Calculated properties

amorphous In-Ga-Zn oxide (In:Ga:Zn = 1:4:1), In atom (with a share of the trapped electrons; neighbours O at 2.14, 2.23, 2.35 and 2.62 Å; nearest metal Zn at 2.90 Å; 4.02 Å from the defect) at interstitial H (charge -1; as a hydroxyl; nearest metals Zn at 2.4 Å, Ga at 2.5 Å, In at 2.6 Å, Zn at 2.7 Å and Zn at 2.7 Å); DFT (r2SCAN) (remark: such values missed their lab check, which had only other elements; a learned potential made the glass; it may ionize in a larger cell; metals trap two of the electrons, and in HSE06 such forms are almost never as stable as charge +1); ¹¹⁵In C_Q -309 MHz; electric field gradient asymmetry parameter 0.66
amorphous In-Zn-O with In:Zn = 1:1, In atom (bonded to 6 O; 3.76 Å from the defect) at an O vacancy (charge +2; the missing O was bonded to 2 In and 2 Zn; nearest metals Zn at 2.4 Å, In at 2.5 Å, Zn at 2.7 Å, In at 2.8 Å and Zn at 2.9 Å); HSE06 on r2SCAN geometries (remark: such values missed their lab check, which had only other elements; a learned potential made the glass; the sign means little, as η is near 1); ¹¹⁵In C_Q -190 MHz
In2O3 with an amorphous structure, In atom (bonded to 6 O at 2.05 to 2.32 Å), defect-free, melt-quenched sample 5; LAK on r2SCAN geometries (remark: such values missed their lab check, which had only other elements; a learned potential made the glass); ¹¹⁵In C_Q -147 MHz
amorphous In-Zn-O with In:Zn = 5:1, In atom (bonded to 6 O; 2.89 Å from the defect) at interstitial H (charge +1; as a hydroxyl; nearest metals In at 2.6 Å, In at 2.8 Å, In at 2.9 Å, In at 2.9 Å and In at 3.1 Å); DFT (r2SCAN) (remark: such values missed their lab check, which had only other elements; a learned potential made the glass); ¹¹⁵In C_Q 206 MHz; electric field gradient asymmetry parameter 0.81